DFT results

Compound, Space group, System, Functional, Remark, Result
epsilon-Cu₃Sn, Pmmn, (001) in-plane biaxial strain of +0.8%, optB86b-vdW, -, average DOS within approximately ±0.2 eV of the Fermi level 0.264 states/eV per atom
B₃CZr₄, P2/m, -, MACE-MPA-0 (machine-learned potential), without LO-TO splitting, highest optical phonon frequency at Γ 468 cm^-1
Au₂Cs₃P₂Rb, Pm, -, DFT-r2SCAN, -, volume 34.3 Å3/atom
C₆Si₅W, P3m1, -, PET-OMAD-S (machine-learned potential), without LO-TO splitting, highest optical phonon frequency at Γ 879 cm^-1
ScTaO4, Pnc2, -, DFT-r2SCAN, doubtful, harmonic average of the effective mass of holes over crystal directions 2.707 mₑ
CuSSb, Pmn2₁, -, GAM, -, computed VBM–CBM gap 0.00 eV
Ni₃Ta₄, P6/mmm, -, DFT-PBEsol, -, Debye temperature ΘD from the average sound velocity 395.9 K
Bi₄SSeTe₄, P2/m, -, DFT-HSE06, -, computed VBM–CBM gap 0.74 eV
CsLi₂RbS₂, P4mm, -, evGW0@PBEsol, -, computed minimum direct energy gap 4.515 eV
Mg₄OTe₇, R3, -, SCAN, doubtful: it includes the strain energy of another functional's geometry, MgO₂–MgTe₂ mixing energy (Pa-3 endmembers as reference) 54.76 meV/atom
Au₂S₄SiZn, Pmn2₁, (001) in-plane biaxial strain of -1.2%, PET-OMAD-S+D3(BJ) (machine-learned potential), -, lowest Γ-point phonon frequency excluding acoustic modes (imaginary reported as negative) 21.15 cm^-1
Ga₂PSb, Pmc2₁, lattice fixed to that of Al₂PSb, r2SCAN0, -, computed minimum direct energy gap 1.680 eV
Ti4N3, R-3m, -, SOGGA, -, average DOS within approximately ±0.2 eV of the Fermi level 0.578 states/eV per atom
KRbLi2ZrTe4, P2, -, DFT-r2SCAN, -, volume 35.8 Å3/atom
CuGaTe₄Zn₂, I-42m, (100) in-plane biaxial strain of +1.6%, DFT (LDA), -, computed minimum direct energy gap 0.376 eV
Cu₄PbSnTe₆, Cm, -, DFT-HSE06, -, volume 29.4 Å3/atom